* K2PbCd2Te4 (C2/m): HSE06 mean atomic volume 36.2 Å³/atom
* SnFeCaSrO<sub>6</sub> (No. 216): LDA+U density of states within about 0.2 eV of the Fermi energy 0.160 states/eV per atom, spin polarisation in the vicinity of the Fermi level 86.18 %, largest single-site spin moment (m<sub>max</sub>) 3.725 μB
* Bi<sub>3</sub>In<sub>4</sub>PS<sub>4</sub> (No. 8): PET-OMAD-S (machine-learned potential) (remark: without LO-TO splitting) highest optical phonon frequency at Γ 309 cm^-1
* KCO<sub>2</sub>H (No. 63), (100) in-plane biaxial strain of -1%: HSE06 d<sub>max</sub> from K to its first coordination shell 3.513 Å, lattice strain Δd/d<sub>0</sub> of the (100) planes 0.600 %
* Ag3Au3O4 (R-3m), +1.2% uniaxial strain along [0001]: PBEsol density of states within about 0.2 eV of the Fermi energy 0.703 states/eV per atom, energy relative to the unstrained structure 0.322 meV per atom, uniaxial tensile stress (negative in compression) 0.672 GPa
* NbLu<sub>2</sub>LaO<sub>7</sub> (No. 63): r2SCAN theoretical minimum direct band gap 3.364 eV
* MnN<sub>2</sub>Se<sub>2</sub> (No. 164): vdW-DF-cx heat of formation -0.31 eV atom⁻¹
* USbBi (No. 129), (001) in-plane biaxial strain of +3.6%: PBEsol lattice strain Δd/d<sub>0</sub> of the (001) planes -1.870 %
* SnNiAu (No. 189), (11-20) in-plane biaxial strain of -0.8%: PBEsol theoretical band gap 0.00 eV
* Ru3CoAgAl4 (Fmm2): HSE06 spin polarisation in the vicinity of the Fermi level -7.33 %, largest single-site spin moment (m<sub>max</sub>) 2.348 μB
* BeMg3S2Se2 (R3m): evGW@r²SCAN theoretical band gap 5.03 eV
* GeSSe (No. 3): rev-vdW-DF2 (remark: doubtful: it relaxed to a cell whose proportions differ from the given one's by over 8%) density of states within about 0.2 eV of the Fermi energy 0.111 states/eV per atom, Voigt–Reuss–Hill shear modulus 10.99 GPa, polycrystalline Young's modulus (Hill) 29.01 GPa, Poisson's ratio ν<sub>H</sub> in the Hill approximation 0.321